Within MN12-SX, LiSr2NTe (P4/mmm) is found to have a calculated direct band gap of 1.054 eV.